Computed values

When VAm$_2$MgO$_6$ (C2/m) is calculated with r2SCAN+U, the calculated band gap is 0.1 eV. We ran HSE on (CH$_3$NH$_3$)$_2$AgInBr$_6$ (P$\bar{3}$) and found that its calculated band gap is 3.4 eV. When GdReH9 (P63/mmc) is calculated with r²SCAN, the energy above hull is 47 meV/atom, the cohesive energy is 3.16 eV/atom, the density is 6.83 g/cm³ and the formation energy with spin-orbit coupling is -0.190 eV/atom. We ran r²SCAN on HfMg$_3$Sc$_{12}$ (P4/mmm) and found that its states at the Fermi level per eV per atom of its element (Sc 3d) is 0.97 and its states at the Fermi level per eV per atom of its element (Hf 5d) is 0.84. When SrAg4Au2 (Cmmm) is calculated with r²SCAN, the elastic constant (C44) is 31.4 GPa, the elastic constant (C55) is 33.3 GPa and the elastic constant (C66) is 31.4 GPa. We ran r2SCAN shifted to the HSE06 gap on Dy$_3$Tb$_5$N$_8$ (R$\bar{3}$m) (remark: 4f levels left out) and found that its calculated onset above band gap is 0.27 eV, its onset of direct absorption at 10 per μm is 1.22 eV, its direct absorption at 589 nm is 22 per μm and its efficiency of an ideal solar cell 0.5 μm thick by direct absorption is 21.7 %. We ran r2SCAN+rVV10 on C$_9$H$_9$N$_3$O$_6$RbS$_2$V (P$\bar{1}$) and found that its hole mass (along a) is 2.8 m_e and its hole mass (at 11° from [01−1]) is 28 m_e. We ran r²SCAN on Al$_3$Cu$_2$NiHfY$_2$ (Amm2) and found that its interband ε2 (0.5 eV) is 64, its interband ε2 (0.75 eV) is 35, its interband ε2 (1 eV) is 26, its interband ε2 (1.25 eV) is 22, its interband ε2 (1.5 eV) is 21 and its interband ε2 (2 eV) is 19. When Ga$_5$Rh$_6$Ta (Cmmm) is calculated with r²SCAN, the plasma frequency is 4.06 eV, the rms Fermi velocity is 5.43 ×10⁵ m/s, the resistivity times mean free path is 17.0 ×10⁻¹⁶ Ω m², the lowest plasma frequency is 2.18 eV, the highest plasma frequency is 5.86 eV and the resistivity times mean free path along best axis is 8.55 ×10⁻¹⁶ Ω m². When Pt$_2$VMg (P4/mmm) is calculated with r²SCAN, the nearest neighbours (V–Pt) is 2.70 Å and the nearest neighbours (Mg–Pt) is 2.77 Å. When Al$_3$Ni$_2$Mg$_2$ (C2/m) is calculated with r²SCAN, the permittivity at 633 nm (ε1) is 1.9 and the permittivity at 633 nm (ε2) is 22. When CsBa$_2$N$_{15}$ (Pnma) is calculated with r2SCAN shifted to the HSE06 gap, the refractive index at 589 nm (along a) is 1.81, the refractive index at 589 nm (along b) is 1.97 and the refractive index at 589 nm (along c) is 1.84. We ran r2SCAN+rVV10 on Cs3Cu2I5 (Pnma) and found that its distance to the next valence band is 0.00 eV. We ran r²SCAN on YCuSn3 (Pbcm) and found that its volume is 23 Å³ per atom. When rhombohedral LaCrO3 is calculated with r2SCAN+U, the mean Bader charge (La) is 2.14 e, the mean Bader charge (Cr) is 1.86 e and the mean Bader charge (O) is -1.33 e. When LaPdPt2Al2 (P-3m1) is calculated with r²SCAN, the electrons per atom (filled shells, Pt 5d) is 9.0, the band centre from the Fermi level (filled shells, Pt 5d) is -3.79 eV, the electrons per atom (filled shells, Al 3p) is 2.1 and the band centre from the Fermi level (filled shells, Al 3p) is -3.85 eV.